| compound | system | method | remark | result |
|---|---|---|---|---|
| polar orthorhombic Hf$_{0.5}$Zr$_{0.5}$O$_2$(001) thin film (space group Pca2_1) with silicon-terminated CoSi$_2$(001) top and bottom electrodes shorted together | 8 cation planes thick, ordered alloy, fluorite-type CoSi2 strained to fit the film, abrupt single-domain model, polarization counted from cubic fluorite, with 1/2 O removed and 1/2 N added for each outermost cation at its top interface, polarized toward the top interface | r2SCAN+rVV10 | not checked against measurements; the electrode is strained by up to 5.1%; includes any change in the interface's reconstruction | energy change from the stoichiometric interface (relative to O2 and N2 at 0 K, uncorrected) 3.32 eV per O replaced |
| RuAl(110)/FE-Hf$_{0.5}$Zr$_{0.5}$O$_2$(001) (Pca2_1)/RuAl(110) junction at zero bias (short circuit) | 8 cation planes thick, ordered alloy, CsCl-type RuAl strained to fit the film, abrupt single-domain model, polarization counted from cubic fluorite, with 1/2 O removed and 1/2 N added for each outermost cation at its top interface, polarized toward the top interface | spin-polarized r2SCAN+rVV10 on geometries relaxed without spin | not checked against measurements; includes any change in the interface's reconstruction | energy change from the stoichiometric interface (relative to O2 and N2 at 0 K, uncorrected) 2.49 eV per O replaced |
| shorted FeCAP made of (001)-oriented Pca21 Hf$_{0.5}$Zr$_{0.5}$O$_2$ and (100)-oriented, oxygen-terminated IrO$_2$ electrodes | 8 cation planes thick, ordered alloy, rutile IrO2 strained to fit the film, abrupt single-domain model, polarization counted from cubic fluorite, with 1/2 O removed and 1/2 F added for each outermost cation at its top interface, polarized toward the top interface | RPBE on r2SCAN+rVV10 geometries | not checked against measurements; an electrode reconstructed; the film became distorted at an interface; the reference film became distorted at an interface; includes any change in the interface's reconstruction | energy change from the stoichiometric interface (relative to O2 and F2 at 0 K, uncorrected) -0.84 eV per O replaced |